First-principles data

HSE06 on r2SCAN+rVV10 geometries gives wurtzite-structure ZnO containing 16.7 at.% sodium and 16.7 at.% gallium relative to total cations (stress-free, one quasi-random Zn32Na8Ga8O48 cell, uniform polarization reversal through the layered hexagonal structure) a calculated band-gap energy (at the transition state) of 2.24 eV.

HSE06 on r2SCAN+rVV10 geometries predicts that a free-standing (101) film of 4 cation layers cut from anatase (I41/amd) TiO2 (2×1 cell, with 1 × (3 O replaced by 2 N) on each face per 39 Å² cell) (remark: this method missed its lab check; the k-mesh can miss a band edge) has an ionization energy (IE) from the bulk VBM to the mean vacuum level of the two faces of 7.45 eV.

PBEsol predicts that the band of the Si-N stretch of NH bonded to Mo and Si (mixed with the Mo-N stretch of NH bonded to Mo and Si; the higher in wavenumber of 2 such; one mode per cell) at the reacting site after the step N-H* + MoO2Cl2 → N-MoO2Cl* + HCl on NH2/H-terminated Si(100)-(2×1) (one of each per dimer, all NH2 on the same side of the dimer row) (1.2 nm² cell) (remark: the product may have lower forms) has an avg. bond length (stretching bonds) of 1.779 Å.

r2SCAN molecular dynamics predicts that one impact of a neutral 25 eV Kr atom on GaN(0001) partially Cl-terminated, 3 Cl to every 4 top-layer Ga (incident along the normal, on a line that passes 1.42 Å from Cl 1.8 Å above the top and 0.16 Å from Ga 0.1 Å below the top, slab at 0 K) (remark: not checked against measurements; one trajectory, not a mean) has a number of the slab's bonds left broken between the atoms that remain, after relaxing of 6 and a N_new, new bonds in the slab between remaining atoms after relaxing of 7.

r2SCAN+rVV10 gives a top Hf atom (originally bonded to 6 F) on HfF4(-111) (1.78 nm² cell) a Bader charge of the Hf atom of 2.89 e and a d_min(Hf–surface) of 2.07 Å.

HSE06 predicts that a cobalt-on-hafnium substitution (Co(Hf)) in zircon-type HfSiO4 (charge 0, spin 5/2, about Cs symmetry, nucleus: O with 1 Si at 1.63 Å, 1 Co at 2.08 Å and 1 Hf at 2.25 Å, 2.08 Å from the atom with the most spin, mean of 2 alike) has a N_p↑ − N_p↓ in the atom's PAW sphere of 0.087 electrons.

r2SCAN+rVV10 gives an orthorhombic (Pca2_1) Hf0.5Zr0.5O2(001) ferroelectric capacitor with O-terminated IrO2(100) electrodes at zero bias (8 cation planes thick, ordered alloy, rutile IrO2 strained to fit the film, abrupt single-domain model, polarization counted from cubic fluorite, with 1/2 O removed for each outermost cation at its top interface, polarized toward the top interface, planes counted from the interface that the polarization points away from) (remark: not checked against measurements; an electrode reconstructed; the film became distorted at an interface) a layer-averaged cation Bader charge (cation layer 1) of 2.65 e, a layer-averaged cation Bader charge (cation layer 2) of 2.67 e, a layer-averaged cation Bader charge (cation layer 3) of 2.67 e, a layer-averaged cation Bader charge (cation layer 4) of 2.67 e, a layer-averaged cation Bader charge (cation layer 5) of 2.67 e and a layer-averaged cation Bader charge (cation layer 6) of 2.67 e.

r2SCAN on HSE06 geometries predicts that a silver-on-indium substitution (Ag(In)) in bixbyite In2O3 (Ia-3, #206) (charge -1, spin 1/2, on the In site with 6 O at a mean 2.19 Å, about C2 symmetry, nucleus: O with 3 In at 2.13 to 2.18 Å and 1 Ag at 2.29 Å, 2.29 Å from the atom with the most spin, mean of 2 alike) has an eQV_zz/h at the ¹⁷O nucleus of 0.88 MHz and a Voronoi spin population of the atom of 0.109 electrons.

RPBE gives V_O near an interface of the Al-doped HfO2/SiO2/Si(001) stack (0.2 Å into the amorphous HfO2 from interface 3, the second interface of SiO2 with HfO2, total charge 0, reaction: the O vacancy + H2 → 2 H on its cations) (remark: one path at one site in one model; may include a change elsewhere in the stack; not checked against measurements) an IS energy referenced to the separated reactants, neutral site and gas-phase H2 of 0.37 eV, an E_TS relative to neutral site + H2(g) of 0.76 eV and a final-state energy, E_FS, with the bare neutral site and H2 in the gas phase as the energy zero of 0.50 eV.

r2SCAN+rVV10 predicts that a surface O atom (bonded to 3 Al; 3.7 Å below the adsorbate-free surface's top heavy atom) beside intact adsorbed GaEt3 on amorphous Al2O3 with 7.2 F per nm² (coverage 0.90 per nm²) (remark: one small patch, and a learned potential made the glass; the surface is metastable, as it has a lower form; a bond of the surface opens) has a minimum bond distance r_min(O–Al) of 1.79 Å and a length of the longest oxygen–aluminum bond of 1.85 Å.

r2SCAN gives vacancy-assisted zirconium migration in Ru2Al3 (I4/mmm, #139) (starting from Zr on Ru's site and a vacancy of Ru, whose lowest pair has Zr moved to Al's site) a Bader charge on Zr at the saddle point of 1.25 e, a local magnetic moment on Zr in the transition state of 0 μB, a V_rel (saddle point) of 16.0 Å3, a minimum Zr-Al distance at the transition state of 2.71 Å and a minimum Zr-Ru distance at the transition state of 2.79 Å.

rev-vdW-DF2 gives the reaction Cu(dmap)2* → Cu(CH3N(CH3)CH2C(CH3)O)(dmap)* + H* on Al-terminated θ-CuAl2(001) precovered with 2.7 CH3CH(CH2)CH3 per nm² (1.83 nm² cell, dmap: 1-dimethylamino-2-propoxide) (remark: the surface itself rearranges; the search may have missed a lower arrangement of the layer) a length of the breaking C-H bond in the transition state of 1.92 Å, an imaginary frequency of the transition state (magnitude, rigid slab) of 399 cm-1, a q_ads(TS), net Bader charge of -2.75 e and a zero-point energy correction to the forward activation energy of -0.21 eV.

rev-vdW-DF2 gives the band of the C-C stretch of CH bonded to two C and Ru (mixed with the bend of CH bonded to two C and Ru; the higher in wavenumber of 2 such; one mode per cell) at the reacting site after the step Ru(chd)(CO)3 → Ru(chd)(CO)2* + CO (chd = 1,3-cyclohexadiene) on β-Si3N4(0001) with 6.0 NH2 and 6.0 NH per nm² (1.5 nm² cell) (remark: such values missed their lab check in r2SCAN+rVV10; the product may have lower forms) a band position (harmonic approximation) of 1424 cm-1.

PBE0-D3(BJ)/SMD//B3LYP-D4 gives the aqueous-phase Si–O bond cleavage of Si(NH2)3–OSiH3 (silicon oxynitride cluster) involving two HF (3 further explicit waters, etchant at 1 mol/L, its parts already together, associative path) (remark: this method missed its lab check; the change with temperature is unreliable; probably overstates the barrier, as another protonated group would leave first) a log10 of the per-bond transition state theory rate in s⁻¹ at 80 °C with 1 M preformed etchant complex of 2.1.

PBE0-D3(BJ)/SMD//B3LYP-D4 predicts that the Sn-O bond-breaking step in wet etching of SnO2 (modeled by the Sn(OH)3-OSn(OH)3 cluster) by liquid water (6 further explicit waters, in pure water, hydrolysis) (remark: this method missed its lab check; a structure keeps a stray imaginary mode; includes the metal's uptake of water; the metal may hold too few waters; forms with a further bridge, which can be much lower, were left out) has a ΔG of the reactant complex vs. separated reactants (25 °C) of -101.7 kJ mol⁻¹.

HSE06 ΔSCF on r2SCAN+rVV10 geometries predicts that a Cl atom (bonded to 3 Zr of the surface) of the adsorbed product of the step SiCl3* → SiCl2* + Cl* (earlier: Si2Cl6 dissociates at its bond to SiCl3; SiCl3 = trichlorosilyl) on bare m-ZrO2(-111) surface (coverage 0.75 per nm²) (remark: not checked against measurements; the product may have lower forms) has a ΔBE(Cl 2p3/2) vs. Cl bonded to Si in Si2Cl6(g) of -2.16 eV.

optB88-vdW//rev-vdW-DF2 predicts that the elementary step MoO2Cl2(ads) + H(ads) → MoO2Cl(ads) + HCl(ads) on Si-terminated Mo3Si(110) at a precoverage of 14.8 H nm⁻² (1.35 nm² cell) (remark: the same calculation in rev-vdW-DF2 missed its lab check on clean surfaces' barriers; the layer rearranges into a higher form than its reference, and a lower one may exist) has a ΔE_TS relative to the clean surface (gas-phase reference for both) of 0.48 eV.

DD-PBE0 on HSE06 geometries predicts that a phosphorus-on-germanium substitution adjacent to a phosphorus-on-silicon substitution (P(Ge)–P(Si)) in zinc-blende Si0.5Ge0.5 (F-43m, #216) (an ordered alloy, charge +1, spin 1/2, about C3v symmetry, nucleus: P with 3 Ge at 2.38 Å and 1 P at 2.68 Å, part of the defect and with the most spin) has a Voronoi spin population of the atom of 0.281 electrons.

HSE06 on r2SCAN geometries predicts that a Ga atom (bonded to 4 O; 2.46 Å from the defect) at interstitial H (charge -1; as a hydroxyl; nearest metals Ga at 2.5 Å, Ga at 2.8 Å, Ga at 2.8 Å, Ga at 2.8 Å and Zn at 3.2 Å) in Ga-Zn-O in the amorphous phase (Ga:Zn at. ratio 5:1) (remark: such values missed their lab check; a learned potential made the glass; metals trap two of the electrons) has a ⁷¹Ga quadrupole coupling constant (C_Q) of -23.3 MHz.

harmonic transition-state theory on r2SCAN+rVV10//rev-vdW-DF2 gives transfer of the cyclic C(CHCH3)CHCHCHCH ligand from adsorbed Ir(cyclo[C(CHCH3)CHCHCHCH])(CO)2 to the Ir(111) surface, giving Ir(CO)2* and cyclo[C(CHCH3)CHCHCHCH]* (remark: the same calculation in rev-vdW-DF2 missed its lab check on barriers; an adsorbate's ring lies on the surface, and has nearly left its metal) a log₁₀ of the forward rate constant k_f (s⁻¹) at 200 °C of 6.2, a log₁₀ of the forward rate constant k_f (s⁻¹) at 300 °C of 7.4 and a log₁₀ of the forward rate constant k_f (s⁻¹) at 400 °C of 8.2.

r2SCAN+rVV10 gives a surface O atom (bonded to Hf, and to Hf of the adsorbate; accepting an H bond from O; 0.1 Å above the adsorbate-free surface's top heavy atom) beside the adsorbed product of the step O-Hf(OtBu)3* + H2O → O-Hf(OH)(OtBu)2* + tBuOH (earlier: Hf(OtBu)4 binds at O-H and loses OtBu as tBuOH) on hydroxylated m-HfO2(-111) slab with 2.3 singly coordinated and 2.3 bridge-bonded OH groups per nm² of surface (coverage 0.76 per nm²) (remark: the product may have lower forms) a bonded O–Hf distance of 2.04 Å, a length of the O-Hf bond to the adsorbed species of 1.91 Å and a d(H···A) of the H-bond accepted from O of 2.06 Å.

HSE06 on r2SCAN geometries predicts that an H atom (neighbours Zn at 1.65 Å (which has 3 O), Ga at 1.77 Å (4 O); nearest O at 2.52 and 2.54 Å) at an O vacancy with one H 3.5 Å away (charge 0; as H on metal; the missing O was bonded to 1 Ga and 3 Zn; the metals nearest to the vacant site are Zn at 1.6 Å, Zn at 2.0 Å, Zn at 2.0 Å, Zn at 2.2 Å and Zn at 3.2 Å) in a-InGaZnO (In:Ga:Zn = 2:1:3) (remark: not checked against measurements; a learned potential made the glass; this form is never the stable one in HSE06) has an isotropic part of the ¹H hyperfine tensor of 2.3 MHz, a ¹H HFCC (smallest-magnitude principal component) of 1.3 MHz, a ¹H A-tensor principal value (middle by absolute value) of 1.4 MHz and a largest-magnitude eigenvalue of the ¹H hyperfine matrix of 4.1 MHz.

harmonic transition-state theory on rev-vdW-DF2 predicts that the reaction Mo(CH3C(CH2)(CH3)N)((CH3)3CN)(N(CH3)2)2* → Mo((CH3)3CN)(N(CH3)2)2* + CH3C(CH2)(CH3)N* on Mo/Si-terminated tetragonal MoSi2(110) (remark: this method missed its lab check on barriers; the barrier may be too low, as DFT didn't follow the whole path) has a log₁₀ of the forward rate constant k_f (s⁻¹) at 200 °C of 8.0, a log₁₀ of the forward rate constant k_f (s⁻¹) at 300 °C of 9.0, a log₁₀ of the forward rate constant k_f (s⁻¹) at 400 °C of 9.7 and a 300 °C reverse rate constant per site at unit coverages, log10(k/s⁻¹) of -3.4.

r2SCAN predicts that interstitial H near the interface of SiO2 on relaxed Si0.75Ge0.25(001) (5.8 Å into the amorphous SiO2 from interface 2, bonded to 1 O at charge +1, bonded to 1 Si at charge -1) (remark: one site in one model; its depth differs with its charge; the same calculation in HSE06 missed its lab check) has an effective U for charge state 0 of -1.22 eV.

transition-state theory with Eckart tunneling on ωB97M-V//ωB97X-D3(BJ) predicts that the vapor-phase conversion of TaF5 and In(CH3)3 into Ta(CH3)F4 and In(CH3)2F by exchange of ligands (remark: not checked against measurements; in ωB97M-V at 300 °C it's limited by the products' separation, so only an upper bound; overstated, as the saddle lies below the reactants) has a log₁₀ reaction probability per collision (100 °C, high-pressure limit) of -6.0, a log₁₀ reaction probability per collision (200 °C, high-pressure limit) of -4.6, a log₁₀ reaction probability per collision (300 °C, high-pressure limit) of -3.8 and a log₁₀ reaction probability per collision (400 °C, high-pressure limit) of -3.1.

HSE06 gives a ruthenium-on-cadmium substitution (Ru(Cd)) in zinc-blende CdTe (net spin 3 μB at charge +1 and 4 μB at charge 0, in a metastable form at charge +1) (remark: a lower electronic state was found; such values missed their lab check) an effective phonon energy ħΩ in charge state +1, along the +1/0 configuration coordinate of 7 meV, an E(q = 0, R_eq of q = +1) − E(q = 0, R_eq of q = 0) of 0.30 eV, a dimensionless Huang–Rhys coupling constant S for the defect relaxing in charge state 0 from its charge +1 geometry of 35, an effective phonon energy ħΩ in charge state 0, along the +1/0 configuration coordinate of 8 meV and a PL FWHM (0 K, electron capture, initial charge +1) of 0.13 eV.

ωB97M-V without VV10//ωB97X-D3(BJ) predicts that gaseous P(NH2)(OtBu)2 (name: aminobis(tert-butoxy)phosphine) (remark: not checked against measurements) has a mean static electronic polarisability of 21.2 Å3.

DD-PBE0 on HSE06 geometries predicts that Hg on Sn's site in rutile SnO2 (P42/mnm) (charge -1, spin 1/2, about C2h symmetry, nucleus: Sn with 6 O at 1.97 to 2.08 Å, 3.22 Å from the atom with the most spin, mean of 2 alike) (remark: the isotropic part lacks core polarization) has an isotropic component of the tin-119 hyperfine tensor of 70.2 MHz and an axial component b of the tin-119 hyperfine tensor (A∥ = A_iso + 2b) of -0.62 MHz.

r2SCAN gives cleavage on the (011) plane of Cu3Sn (Pmmn) (D0a structure, axes b < c < a, cut between atomic planes 0.61 Å apart, with Cu outermost on both sides) a surface broken bond density D_b of 56.9 per nm² and a longitudinal elastic constant normal to the plane of 204 GPa.

r2SCAN+rVV10//rev-vdW-DF2 gives the surface reaction Ti(CH3)Cl3* + SiI3* → Ti(CH3)Cl2* + SiClI3* on the Si-terminated C49-TiSi2(021) surface (axes a < c < b) (remark: the same calculation in rev-vdW-DF2 missed its lab check; an adsorbed state has a lower form, perhaps behind a barrier; the surface itself rearranges; an adsorbate has partly split; DFT didn't follow the whole path) a reaction barrier referenced to the separately adsorbed reactants of 0.63 eV.

r2SCAN gives Pt2Si (I4/mmm, #139) (in tension along [001], other stresses relaxed) (remark: past the first instability in r2SCAN) a d(Pt–Pt) (most elongated Pt–Pt bond, tensile strain ε = 17.5%) of 3.501 Å, a d(Pt–Pt) (most elongated Pt–Pt bond, tensile strain ε = 20%) of 3.575 Å, a d(Pt–Pt) (most elongated Pt–Pt bond, tensile strain ε = 22.5%) of 3.650 Å, a d(Pt–Pt) (most elongated Pt–Pt bond, tensile strain ε = 25%) of 3.724 Å, a d(Pt–Pt) (most elongated Pt–Pt bond, tensile strain ε = 27.5%) of 3.799 Å and a d(Pt–Pt) (most elongated Pt–Pt bond, tensile strain ε = 30%) of 3.873 Å.

r2SCAN predicts that a lead-on-zinc substitution (Pb(Zn)) in zinc-blende ZnS (F-43m, #216) (in its lowest form at each charge) (remark: not checked against measurements) has a triply degenerate eigenvalue of the elastic dipole tensor (q = 0, > 0 for dilatation of the crystal) of 11.8 eV.